Computed values

compound, space group, system, theory, work function Φ [eV]
Nb2CrRuN2, "P4mm, No. 99", "(110) surface plane, 6.4 Å thick film", DFT-PBEsol, 3.9
Ti2NbGe6, C222, "(001) surface, 6.7 Å film", DFT-HSE06, 4.3
CuTeSe, "P2_13, No. 198", "(110) surface plane, 8.9 Å thick film", rev-vdW-DF2, 5.2
NbPd, -, "(101) slab, slab thickness ca. 9 Å, Miller indices {111} in the underlying cubic lattice, Ta substitution at the outermost Nb positions", DFT-PBEsol, 4.9